Computed values

- NpP2BrO8 [P-1]: r²SCAN electron density-of-states effective mass 3.6 m_e, effective density of states in the conduction band at 300 K 1.7e+20 per cm³, ΔE to next CB (same spin) 0.06 eV, energy of the opposite-spin conduction band minimum above the CBM 0.72 eV, hole mass 7.9 m_e, DOS effective mass m*_DOS (holes) 6.6 m_e
- SnNb₂O₆ [R3]: r2SCAN + spin-orbit coupling valence-band spin splitting Δ_v 2 meV, conduction-band spin splitting 14 meV, conduction band spin splitting parameter α_c 0.08 eV Å
- Sc₄NbRu₅ [P4/mmm]: r²SCAN Bader volume averaged over Sc sites 10.0 Å^3, Bader volume averaged over Nb sites 13.0 Å^3, Bader volume averaged over Ru sites 21.8 Å^3
- Sc₆FeTe₂ [P-62m]: r²SCAN average spin moment per Fe atom including induced moments 2.06 Bohr magnetons
- YZr₂Al [Cmcm]: r²SCAN closest Zr–Al contact distance 3.01 Å, closest Y–Al contact distance 3.15 Å
- Mg₃RhGa₃ [C2/m]: r²SCAN (remark: metallic, and in good metals electrons carry most of the heat) bulk-to-shear modulus ratio 2.51, longitudinal sound velocity 4.33 km s⁻¹, transverse elastic wave velocity v_t 2.21 km s⁻¹, mean sound speed 2.47 km s⁻¹, T_Debye 280 K, minimum phonon thermal conductivity 0.70 W/(m·K)
- Fr2TlBiI6 [Fm-3m]: HSE calculated band gap E_g 1.5 eV
- Ca₂NiGe₃ [Fmmm]: r²SCAN average volume per atom 21 Å3/atom